Computed values

At the CCSD(T)//ωB97X-D3(BJ) level, electron-impact cracking of B(SH)3 gas to B(SH)2⁺ + SH + 2e⁻ (remark: not checked against measurements) shows a thermochemical threshold energy at 0 K of 11.23 eV. At the CCSD(T)//ωB97X-D3(BJ) level, the gas-phase ion-pair formation e⁻ + SiF(OH)2 → SiF(OH)⁺ + OH⁻ + e⁻ (remark: not checked against measurements) shows a thermochemical threshold energy at 0 K of 11.51 eV.